KCeSeS (space group R3m, no. 160)
functional: r²SCAN+rVV10 shifted to the HSE06 gap
absorption threshold for vertical transitions at α = 1 μm⁻¹: 3.16 eV
computed absorption onset relative to the band gap: 0.01 eV
absorption threshold for vertical transitions at α = 10 μm⁻¹: 5.35 eV
linear absorption coefficient (direct transitions, 589 nm): 0.00 per μm
theoretical maximum power conversion efficiency of a 0.5 μm thick solar cell from direct absorption: 2.7 %

Ba$_{4}$SnF$_{10}$ (space group I4/m, no. 87)
functional: r²SCAN shifted to the HSE06 gap
absorption threshold for vertical transitions at α = 1 μm⁻¹: 6.16 eV
computed absorption onset relative to the band gap: 0.16 eV
absorption threshold for vertical transitions at α = 10 μm⁻¹: 6.17 eV
linear absorption coefficient (direct transitions, 589 nm): 0.00 per μm
theoretical maximum power conversion efficiency of a 0.5 μm thick solar cell from direct absorption: 0.0 %

(H3O)2C2O2N8 (space group C2/m)
functional: r²SCAN+rVV10 shifted to the HSE06 gap
absorption threshold for vertical transitions at α = 1 μm⁻¹: 4.24 eV
computed absorption onset relative to the band gap: 0.00 eV
absorption threshold for vertical transitions at α = 10 μm⁻¹: 4.35 eV
linear absorption coefficient (direct transitions, 589 nm): 0.00 per μm
theoretical maximum power conversion efficiency of a 0.5 μm thick solar cell from direct absorption: 0.0 %

ZnUO$_{4}$ (space group Cmmm, no. 65)
functional: r²SCAN shifted to the HSE06 gap
absorption threshold for vertical transitions at α = 1 μm⁻¹: 3.87 eV
computed absorption onset relative to the band gap: 0.19 eV
absorption threshold for vertical transitions at α = 10 μm⁻¹: 4.24 eV
linear absorption coefficient (direct transitions, 589 nm): 0.00 per μm
theoretical maximum power conversion efficiency of a 0.5 μm thick solar cell from direct absorption: 0.2 %

LiLa(CO$_{3}$)$_{2}$ (space group C2/c, no. 15)
functional: r²SCAN shifted to the HSE06 gap
absorption threshold for vertical transitions at α = 1 μm⁻¹: 7.08 eV
computed absorption onset relative to the band gap: 0.16 eV
absorption threshold for vertical transitions at α = 10 μm⁻¹: 7.20 eV
linear absorption coefficient (direct transitions, 589 nm): 0.00 per μm
theoretical maximum power conversion efficiency of a 0.5 μm thick solar cell from direct absorption: 0.0 %

GdErO$_{2}$Br$_{2}$ (space group P4mm, no. 99)
functional: r²SCAN+rVV10 shifted to the HSE06 gap
remark: 4f levels left out
absorption threshold for vertical transitions at α = 1 μm⁻¹: 5.63 eV
computed absorption onset relative to the band gap: 0.13 eV
absorption threshold for vertical transitions at α = 10 μm⁻¹: 6.00 eV
linear absorption coefficient (direct transitions, 589 nm): 0.00 per μm
theoretical maximum power conversion efficiency of a 0.5 μm thick solar cell from direct absorption: 0.0 %

NaZnVCl$_{6}$ (space group P$\bar{3}$1c, no. 163)
functional: r²SCAN+U shifted to the HSE06 gap
absorption threshold for vertical transitions at α = 1 μm⁻¹: 2.93 eV
computed absorption onset relative to the band gap: 0.10 eV
absorption threshold for vertical transitions at α = 10 μm⁻¹: 5.36 eV
linear absorption coefficient (direct transitions, 589 nm): 0.00 per μm
theoretical maximum power conversion efficiency of a 0.5 μm thick solar cell from direct absorption: 2.7 %

Li$_{2}$ThS$_{3}$ (space group C2/m, no. 12)
functional: r²SCAN shifted to the HSE06 gap
absorption threshold for vertical transitions at α = 1 μm⁻¹: 3.69 eV
computed absorption onset relative to the band gap: 0.32 eV
absorption threshold for vertical transitions at α = 10 μm⁻¹: 3.97 eV
linear absorption coefficient (direct transitions, 589 nm): 0.00 per μm
theoretical maximum power conversion efficiency of a 0.5 μm thick solar cell from direct absorption: 0.7 %

SrCoTeO$_{5}$ (space group C2/c, no. 15)
functional: r²SCAN+U shifted to the HSE06 gap
absorption threshold for vertical transitions at α = 1 μm⁻¹: 3.56 eV
computed absorption onset relative to the band gap: 0.80 eV
absorption threshold for vertical transitions at α = 10 μm⁻¹: 4.33 eV
linear absorption coefficient (direct transitions, 589 nm): 0.00 per μm
theoretical maximum power conversion efficiency of a 0.5 μm thick solar cell from direct absorption: 1.6 %

CuSb$_{3}$(PO$_{4}$)$_{6}$ (space group R3, no. 146)
functional: r²SCAN shifted to the HSE06 gap
absorption threshold for vertical transitions at α = 1 μm⁻¹: 3.00 eV
computed absorption onset relative to the band gap: 0.03 eV
absorption threshold for vertical transitions at α = 10 μm⁻¹: 3.04 eV
linear absorption coefficient (direct transitions, 589 nm): 0.00 per μm
theoretical maximum power conversion efficiency of a 0.5 μm thick solar cell from direct absorption: 4.5 %

Na$_{2}$NpO$_{2}$Cl$_{4}$ (space group C2/m, no. 12)
functional: r²SCAN shifted to the HSE06 gap
absorption threshold for vertical transitions at α = 1 μm⁻¹: 4.36 eV
computed absorption onset relative to the band gap: 0.96 eV
absorption threshold for vertical transitions at α = 10 μm⁻¹: 4.94 eV
linear absorption coefficient (direct transitions, 589 nm): 0.00 per μm
theoretical maximum power conversion efficiency of a 0.5 μm thick solar cell from direct absorption: 0.0 %

Cs3BaCa2Cl9 (space group P-3m1)
functional: r²SCAN+rVV10 shifted to the HSE06 gap
absorption threshold for vertical transitions at α = 1 μm⁻¹: 6.70 eV
computed absorption onset relative to the band gap: 0.24 eV
absorption threshold for vertical transitions at α = 10 μm⁻¹: 7.19 eV
linear absorption coefficient (direct transitions, 589 nm): 0.00 per μm
theoretical maximum power conversion efficiency of a 0.5 μm thick solar cell from direct absorption: 0.0 %

RbLiB2Cl8 (space group R-3)
functional: r²SCAN shifted to the HSE06 gap
absorption threshold for vertical transitions at α = 1 μm⁻¹: 7.68 eV
computed absorption onset relative to the band gap: 0.03 eV
absorption threshold for vertical transitions at α = 10 μm⁻¹: 7.96 eV
linear absorption coefficient (direct transitions, 589 nm): 0.00 per μm
theoretical maximum power conversion efficiency of a 0.5 μm thick solar cell from direct absorption: 0.0 %

Ra$_{2}$AcNbO$_{6}$ (space group C2/m, no. 12)
functional: r²SCAN shifted to the HSE06 gap
absorption threshold for vertical transitions at α = 1 μm⁻¹: 4.95 eV
computed absorption onset relative to the band gap: 0.48 eV
absorption threshold for vertical transitions at α = 10 μm⁻¹: 5.48 eV
linear absorption coefficient (direct transitions, 589 nm): 0.00 per μm
theoretical maximum power conversion efficiency of a 0.5 μm thick solar cell from direct absorption: 0.0 %

GaSnF$_{4}$ (space group C2/m, no. 12)
functional: r²SCAN shifted to the HSE06 gap
absorption threshold for vertical transitions at α = 1 μm⁻¹: 4.68 eV
computed absorption onset relative to the band gap: 0.20 eV
absorption threshold for vertical transitions at α = 10 μm⁻¹: 4.86 eV
linear absorption coefficient (direct transitions, 589 nm): 0.00 per μm
theoretical maximum power conversion efficiency of a 0.5 μm thick solar cell from direct absorption: 0.0 %

PmOI (space group P4/nmm, no. 129)
functional: r²SCAN+rVV10 shifted to the HSE06 gap
remark: 4f levels left out
absorption threshold for vertical transitions at α = 1 μm⁻¹: 5.23 eV
computed absorption onset relative to the band gap: 0.59 eV
absorption threshold for vertical transitions at α = 10 μm⁻¹: 5.29 eV
linear absorption coefficient (direct transitions, 589 nm): 0.00 per μm
theoretical maximum power conversion efficiency of a 0.5 μm thick solar cell from direct absorption: 0.0 %

LaCrO3 (space group R-3c)
functional: r²SCAN+U shifted to the HSE06 gap
absorption threshold for vertical transitions at α = 1 μm⁻¹: 4.67 eV
computed absorption onset relative to the band gap: 0.20 eV
absorption threshold for vertical transitions at α = 10 μm⁻¹: 5.28 eV
linear absorption coefficient (direct transitions, 589 nm): 0.00 per μm
theoretical maximum power conversion efficiency of a 0.5 μm thick solar cell from direct absorption: 0.0 %

Y$_{6}$NpO$_{12}$ (space group R$\bar{3}$, no. 148)
functional: r²SCAN shifted to the HSE06 gap
absorption threshold for vertical transitions at α = 1 μm⁻¹: 4.44 eV
computed absorption onset relative to the band gap: 0.53 eV
absorption threshold for vertical transitions at α = 10 μm⁻¹: 4.85 eV
linear absorption coefficient (direct transitions, 589 nm): 0.00 per μm
theoretical maximum power conversion efficiency of a 0.5 μm thick solar cell from direct absorption: 0.0 %

Y$_{2}$SiO$_{5}$ (space group Pnma, no. 62)
functional: r²SCAN shifted to the HSE06 gap
absorption threshold for vertical transitions at α = 1 μm⁻¹: 6.49 eV
computed absorption onset relative to the band gap: 0.42 eV
absorption threshold for vertical transitions at α = 10 μm⁻¹: 7.33 eV
linear absorption coefficient (direct transitions, 589 nm): 0.00 per μm
theoretical maximum power conversion efficiency of a 0.5 μm thick solar cell from direct absorption: 0.0 %

Rb$_{2}$TlScBr$_{6}$ (space group R$\bar{3}$, no. 148)
functional: r²SCAN+rVV10 shifted to the HSE06 gap
absorption threshold for vertical transitions at α = 1 μm⁻¹: 4.01 eV
computed absorption onset relative to the band gap: 0.02 eV
absorption threshold for vertical transitions at α = 10 μm⁻¹: 4.16 eV
linear absorption coefficient (direct transitions, 589 nm): 0.00 per μm
theoretical maximum power conversion efficiency of a 0.5 μm thick solar cell from direct absorption: 0.0 %

CaCuV$_{2}$O$_{7}$ (space group P2/c, no. 13)
functional: r²SCAN shifted to the HSE06 gap
absorption threshold for vertical transitions at α = 1 μm⁻¹: 3.69 eV
computed absorption onset relative to the band gap: 0.07 eV
absorption threshold for vertical transitions at α = 10 μm⁻¹: 4.74 eV
linear absorption coefficient (direct transitions, 589 nm): 0.00 per μm
theoretical maximum power conversion efficiency of a 0.5 μm thick solar cell from direct absorption: 0.5 %

Mg(NH$_{3}$)$_{2}$Br$_{2}$ (space group Pnma, no. 62)
functional: r²SCAN+rVV10 shifted to the HSE06 gap
absorption threshold for vertical transitions at α = 1 μm⁻¹: 5.73 eV
computed absorption onset relative to the band gap: 0.13 eV
absorption threshold for vertical transitions at α = 10 μm⁻¹: 6.60 eV
linear absorption coefficient (direct transitions, 589 nm): 0.00 per μm
theoretical maximum power conversion efficiency of a 0.5 μm thick solar cell from direct absorption: 0.0 %

C20H19NO4S (space group P1)
functional: r²SCAN+rVV10 shifted to the HSE06 gap
absorption threshold for vertical transitions at α = 1 μm⁻¹: 3.40 eV
computed absorption onset relative to the band gap: 0.04 eV
absorption threshold for vertical transitions at α = 10 μm⁻¹: 4.70 eV
linear absorption coefficient (direct transitions, 589 nm): 0.00 per μm
theoretical maximum power conversion efficiency of a 0.5 μm thick solar cell from direct absorption: 1.1 %

TlBC$_{4}$N$_{4}$ (space group I4$_{1}$/a, no. 88)
functional: r²SCAN shifted to the HSE06 gap
absorption threshold for vertical transitions at α = 1 μm⁻¹: 6.26 eV
computed absorption onset relative to the band gap: 0.06 eV
absorption threshold for vertical transitions at α = 10 μm⁻¹: 6.33 eV
linear absorption coefficient (direct transitions, 589 nm): 0.00 per μm
theoretical maximum power conversion efficiency of a 0.5 μm thick solar cell from direct absorption: 0.0 %

C18H12N2S2 (space group C2)
functional: r²SCAN+rVV10 shifted to the HSE06 gap
absorption threshold for vertical transitions at α = 1 μm⁻¹: 3.95 eV
computed absorption onset relative to the band gap: 0.03 eV
absorption threshold for vertical transitions at α = 10 μm⁻¹: 4.14 eV
linear absorption coefficient (direct transitions, 589 nm): 0.00 per μm
theoretical maximum power conversion efficiency of a 0.5 μm thick solar cell from direct absorption: 0.0 %

C6H8BrN (space group Pnma)
functional: r²SCAN+rVV10 shifted to the HSE06 gap
absorption threshold for vertical transitions at α = 1 μm⁻¹: 3.85 eV
computed absorption onset relative to the band gap: 0.00 eV
absorption threshold for vertical transitions at α = 10 μm⁻¹: 3.93 eV
linear absorption coefficient (direct transitions, 589 nm): 0.00 per μm
theoretical maximum power conversion efficiency of a 0.5 μm thick solar cell from direct absorption: 0.1 %

TlPbCoCl5 (space group C2/c)
functional: r²SCAN+U+rVV10 shifted to the HSE06 gap
absorption threshold for vertical transitions at α = 1 μm⁻¹: 4.16 eV
computed absorption onset relative to the band gap: 0.04 eV
absorption threshold for vertical transitions at α = 10 μm⁻¹: 4.27 eV
linear absorption coefficient (direct transitions, 589 nm): 0.00 per μm
theoretical maximum power conversion efficiency of a 0.5 μm thick solar cell from direct absorption: 0.0 %

r-BN (space group R3m, no. 160)
functional: r²SCAN+rVV10 shifted to the HSE06 gap
absorption threshold for vertical transitions at α = 1 μm⁻¹: 6.11 eV
computed absorption onset relative to the band gap: 0.70 eV
absorption threshold for vertical transitions at α = 10 μm⁻¹: 6.11 eV
linear absorption coefficient (direct transitions, 589 nm): 0.00 per μm
theoretical maximum power conversion efficiency of a 0.5 μm thick solar cell from direct absorption: 0.0 %

NaLi2PdF8 (space group P2/m)
functional: r²SCAN shifted to the HSE06 gap
absorption threshold for vertical transitions at α = 1 μm⁻¹: 3.46 eV
computed absorption onset relative to the band gap: 0.16 eV
absorption threshold for vertical transitions at α = 10 μm⁻¹: 5.81 eV
linear absorption coefficient (direct transitions, 589 nm): 0.00 per μm
theoretical maximum power conversion efficiency of a 0.5 μm thick solar cell from direct absorption: 1.2 %

GaHfSbO$_{6}$ (space group P4$_{2}$nm, no. 102)
functional: r²SCAN shifted to the HSE06 gap
absorption threshold for vertical transitions at α = 1 μm⁻¹: 4.97 eV
computed absorption onset relative to the band gap: 0.65 eV
absorption threshold for vertical transitions at α = 10 μm⁻¹: 5.76 eV
linear absorption coefficient (direct transitions, 589 nm): 0.00 per μm
theoretical maximum power conversion efficiency of a 0.5 μm thick solar cell from direct absorption: 0.0 %

Na$_{2}$GaAlSe$_{4}$ (space group I$\bar{4}$, no. 82)
functional: r²SCAN+rVV10 shifted to the HSE06 gap
absorption threshold for vertical transitions at α = 1 μm⁻¹: 3.37 eV
computed absorption onset relative to the band gap: 0.14 eV
absorption threshold for vertical transitions at α = 10 μm⁻¹: 4.20 eV
linear absorption coefficient (direct transitions, 589 nm): 0.00 per μm
theoretical maximum power conversion efficiency of a 0.5 μm thick solar cell from direct absorption: 1.8 %

Cu2ZnF8 (space group P4/mcc)
functional: r²SCAN shifted to the HSE06 gap
absorption threshold for vertical transitions at α = 1 μm⁻¹: 3.80 eV
computed absorption onset relative to the band gap: 0.30 eV
absorption threshold for vertical transitions at α = 10 μm⁻¹: 4.00 eV
linear absorption coefficient (direct transitions, 589 nm): 0.00 per μm
theoretical maximum power conversion efficiency of a 0.5 μm thick solar cell from direct absorption: 0.3 %